DFT results

| Compound | Space group | Case | Theory | Remark | Principal ²⁹Si hyperfine value (smallest in size) [MHz] | Principal ²⁹Si hyperfine value (middle in size) [MHz] | Principal ²⁹Si hyperfine value (largest in size) [MHz] |
|---|---|---|---|---|---|---|---|
| 4H-SiC | P63mc | Mg on Si's site, 4H polytype, charge 0, spin 1, on the quasi-cubic site of Si, about Cs symmetry, nucleus: Si with 4 C at 1.86 to 1.90 Å, 1.86 Å from the atom with the most spin | HSE06 | the isotropic part lacks core polarization | 14.2 | 14.3 | 14.6 |
| beta-Si₃N₄ | - | gold substituting for silicon (Au_Si), charge +1, spin 1, about C1 symmetry, nucleus: Si with 4 N at 1.70 to 1.77 Å, 1.77 Å from the atom with the most spin | HSE06 | the isotropic part lacks core polarization | 8.41 | 9.18 | 9.31 |
| alpha-quartz SiO₂ | - | magnesium-fluorine pair (Mg_Si–Fᵢ), charge -2, spin 1/2, about C1 symmetry, nucleus: Si with 4 O at 1.64 to 1.69 Å and 1 F at 1.77 Å, 1.67 Å from the atom with the most spin | HSE06 | the isotropic part lacks core polarization | 34.0 | 36.6 | 37.2 |
| diamond cubic Si | Fd-3m | Mn on Si's site, charge -1, spin 2, about Cs symmetry, nucleus: Si with 3 Si at 2.32 to 2.36 Å and 1 Mn at 2.43 Å, 2.43 Å from the atom with the most spin, mean of 2 alike | HSE06 | may be spin-contaminated; the isotropic part lacks core polarization | 23.8 | 24.1 | 29.3 |
| Si2N2O | Cmc21 | B on Si's site next to interstitial H, charge -1, spin 1/2, about C1 symmetry, nucleus: Si with 1 O at 1.64 Å and 3 N at 1.71 to 1.74 Å, 2.82 Å from the atom with the most spin | HSE06 | this charge is never the stable one; the isotropic part lacks core polarization | -1.65 | -1.73 | -3.14 |
| zinc-blende SiGe | F-43m | Cu on Si's site, an ordered alloy, charge 0, spin 1/2, about Cs symmetry, nucleus: Si with 4 Ge at 2.40 to 2.41 Å, 5.99 Å from the atom with the most spin | HSE06 | not the lowest state that a search found; not HSE06's ground state; probably depends on the cell's size; a mean over unlike nuclei or directions; sensitive to the k-mesh; rough, as it's sensitive to the k-mesh; the isotropic part lacks core polarization | -15.1 | -15.9 | -32.7 |